Within LDA, germanium-doped Hf<sub>0.5</sub>Zr<sub>0.5</sub>O<sub>2</sub>, monoclinic P21/c polymorph, 3.12% cation-site doping (fully relaxed Zr<sub>16</sub>Hf<sub>15</sub>GeO<sub>64</sub> supercell, one special quasi-random structure) (remark: not checked against measurements) is found to have a ΔE relative to the polar Pca2_1 phase of -41.5 meV per formula unit.